## CH4N2O (Pnma)
HSE06+D3 results
density: 1.524 g/cm³
mean distance to the nearest neighbour: 1.074 Å
lattice constant a: 7.560 Å
lattice constant b: 7.117 Å
lattice constant c: 4.865 Å
mean distance from the O site to its first shell of neighbours: 1.259 Å

## IrSbTe (P21/c)
DFT-r2SCAN results
mean distance from the Sb site to its 4 nearest neighbours: 2.695 Å

## Mo2WGe2 (P4/mbm)
SOGGA results
density of states within about 0.2 eV of the Fermi level: 0.764 states/eV per atom

## Cd3HgSTe3 (R3m)
MACE-MPA-0 (machine-learned potential) results
remark: without LO-TO splitting
highest zone-center phonon: 160 cm⁻¹

## Rh3NiAl4 (P4/mmm)
DFT-r2SCAN results
volume: 12.9 Å³ per atom

## Ti5Ge3O (P63/mcm)
MACE-MPA-0 (machine-learned potential) results
remark: without LO-TO splitting
highest zone-center phonon: 451 cm⁻¹

## Ba2CdO3 (Pnma)
MACE-MPA-0 (machine-learned potential) results
bulk modulus: 70 GPa

## CsCoC4O4 (I-4)
DFT-r2SCAN results
lattice constant a: 8.325 Å
lattice constant c: 5.312 Å
density: 2.741 g/cm³
mean distance to the nearest neighbour: 1.423 Å
shortest distance from Co to its first shell of neighbours: 1.739 Å
longest distance from Co to its first shell of neighbours: 1.739 Å